First-principles data

C12H10CuN4O4 (#14) by r²SCAN+rVV10 => hole mass (along b) 7.0 m_e, hole mass (at 5° from [101]) 10 m_e, hole mass (at 22° from a) 24 m_e